At the diffusion Monte Carlo on cohesion (with LDA's fixed nodes) level, ScNa₃Br₆ [P2₁/c] shows a cohesive energy E_coh from diffusion quantum Monte Carlo of 3.43 eV atom⁻¹. At the diffusion Monte Carlo on cohesion (with LDA's fixed nodes) level, zirconium diiodide [R3m] shows a cohesive energy E_coh from diffusion quantum Monte Carlo of 3.98 eV atom⁻¹. According to diffusion Monte Carlo on cohesion (with LDA's fixed nodes), sodium hexachlorozirconate [P2₁/c] has a cohesive energy E_coh from diffusion quantum Monte Carlo of 3.94 eV atom⁻¹. According to diffusion Monte Carlo on cohesion (with LDA's fixed nodes), alpha-magnesium chloride has a cohesive energy E_coh from diffusion quantum Monte Carlo of 3.58 eV atom⁻¹. As measured, it has a cohesive energy of 1032.4 kJ/mol, or 3.5666 eV per atom (298 K). At the diffusion Monte Carlo on cohesion (with LDA's fixed nodes) level, orthorhombic perovskite strontium zirconate [Pnma] shows a cohesive energy E_coh from diffusion quantum Monte Carlo of 6.86 eV atom⁻¹. According to diffusion Monte Carlo on cohesion (with LDA's fixed nodes), BeLi₂TeBr₂ [R3m] has a cohesive energy E_coh from diffusion quantum Monte Carlo of 3.29 eV atom⁻¹. At the diffusion Monte Carlo on cohesion (with LDA's fixed nodes) level, alpha-TeO2 [P41212] shows a cohesive energy E_coh from diffusion quantum Monte Carlo of 3.50 eV atom⁻¹. As measured, it has a cohesive energy of 3.57 eV per atom (heats of formation). At the diffusion Monte Carlo on cohesion (with LDA's fixed nodes) level, scheelite-type sodium periodate shows a cohesive energy E_coh from diffusion quantum Monte Carlo of 2.87 eV atom⁻¹.